Calculated properties

Task: estimate the PBEsol+D3(BJ) result for NaBrF6 [R-3m].
Answer: ΔHf -1.45 eV per atom

Q: What does SOGGA give for the V-Al compound V3Al [P4/mmm]?
A: The ΔHf is -0.11 eV per atom.

Task: estimate the MACE-MPA-0 (machine-learned potential) result for the Sr-Rh-Ni-Sn compound Sr2Rh4NiSn3 [P-4m2].
Answer: ΔHf -0.50 eV per atom

Q: What does LDA give for Na3TaSeTe3 [R3m] (remark: doubtful: it includes the strain energy of another functional's geometry)?
A: The ΔHf is -0.64 eV per atom.

Q: What does PBEsol give for PbCdSn2TeSe3 [Fmmm]?
A: The ΔHf is -0.41 eV per atom.

Task: estimate the vdW-DF2 result for molybdenum vanadium sulfide (Mo3VS8) [Pmm2].
Answer: ΔHf -0.94 eV per atom

Task: estimate the vdW-DF-cx result for the Mg-La-Sc compound Mg3LaSc2 [P4/mmm] (remark: doubtful: it includes the strain energy of another functional's geometry).
Answer: ΔHf -0.03 eV per atom

Task: estimate the MACE-MPA-0 (machine-learned potential) result for the Cd-Ni-Pt compound Cd6Ni2Pt [P-3m1].
Answer: ΔHf 0.00 eV per atom

Q: What does HSE06 give for calcium aluminum chloride (CaAlCl6) [Fm-3m] (remark: doubtful: it includes the strain energy of another functional's geometry)?
A: The ΔHf is -1.47 eV per atom.

Task: estimate the BEEF-vdW result for gallium zinc nitride (Ga2ZnN) [Cmcm] (remark: doubtful: it includes the strain energy of another functional's geometry).
Answer: ΔHf 0.23 eV per atom

Q: What does r2SCAN give for Ba2SrIn3Ge3H3 [R3]?
A: The ΔHf is -0.55 eV per atom.

Task: estimate the LDA result for ordered Ba0.5Sr0.5Bi2O4 [Cm] (remark: doubtful: it includes the strain energy of another functional's geometry).
Answer: ΔHf -1.94 eV per atom

Q: What does PBEsol give for PdCo6 [C2/m]?
A: The ΔHf is 0.06 eV per atom.

Q: What does HSE06 give for K3Na2AuO2Te [P-4m2]?
A: The ΔHf is -1.04 eV per atom.

Q: What does LDA give for ordered In0.5Ga0.5As0.5Sb0.5 [P4/mmm]?
A: The ΔHf is 0.01 eV per atom.

Task: estimate the PBEsol result for the Ru-Rh-Al compound Ru3RhAl4 [Cmmm].
Answer: ΔHf -0.77 eV per atom

Q: What does vdW-DF-C09 give for LaBiH2I4 [C2/m] (remark: doubtful: it includes the strain energy of another functional's geometry)?
A: The ΔHf is -1.19 eV per atom.

Task: estimate the MS1 result for NaMoIn2F6 [Fm-3m].
Answer: ΔHf -2.10 eV per atom

Q: What does PBEsol give for ordered Hg0.25Zn0.75S0.25Te0.75 [R3m]?
A: The ΔHf is -0.35 eV per atom.

Task: estimate the r2SCAN result for Mg3Pt4Ga [P4/mmm].
Answer: ΔHf -0.84 eV per atom

Task: estimate the MACE-MPA-0 (machine-learned potential) result for Hg7Se5Te2 [R3m].
Answer: ΔHf -0.20 eV per atom

Task: estimate the PBEsol result for Ti2CrIr2NiAl2 [P-4m2].
Answer: ΔHf -0.74 eV per atom

Task: estimate the PBEsol result for Al2Ga2NAs3 [P3m1].
Answer: ΔHf -0.25 eV per atom

Task: estimate the PBEsol result for the Mg-La-Co-Au compound MgLa2CoAu [P4/mmm].
Answer: ΔHf -0.24 eV per atom

Task: estimate the MACE-MPA-0 (machine-learned potential) result for the Sc-Pt-Cu-Al compound ScPtCuAl [F-43m].
Answer: ΔHf -0.81 eV per atom

Task: estimate the HSE06 result for lutetium cobalt nickel silicide (Lu2Co3NiSi4) [C222] (remark: doubtful: it includes the strain energy of another functional's geometry).
Answer: ΔHf -0.69 eV per atom

Task: estimate the r2SCAN result for InGa2Al4P7 [Imm2].
Answer: ΔHf -0.62 eV per atom

Task: estimate the r2SCAN result for ordered GeS0.2Te0.8 [Imm2].
Answer: ΔHf -0.03 eV per atom

Q: What does MACE-MPA-0 (machine-learned potential) give for SmAsO4 [I41/a]?
A: The ΔHf is -2.51 eV per atom.

Task: estimate the PBEsol result for Zn2TiO4 [I4/mmm].
Answer: ΔHf -1.81 eV per atom
In the lab, Zn2TiO4 (spinel, Fd-3m) shows a formation enthalpy of -1652.1 kJ/mol (298.15 K).

Task: estimate the PBEsol result for the Sc-Cu-Zn compound Sc3Cu2Zn [P4/mmm].
Answer: ΔHf -0.31 eV per atom

Task: estimate the LAK result for PbSi4C4Sn [Cm] (remark: doubtful: it includes the strain energy of another functional's geometry).
Answer: ΔHf 0.60 eV per atom